Computed values

* SnPbSTe in R3m, rhombohedral, (112̄0) surface, 8.8 Å thin film: DFT (PBE) ionization energy 4.55 eV
* Au₂Mn in I4/mmm, tetragonal, (001) surface, 13.0 Å thin film: r2SCAN meta-GGA density of states within about 0.2 eV of the Fermi level 0.381 states/eV per atom, spin polarisation near the Fermi level -24.76 %, largest spin moment on one atom 4.200 μB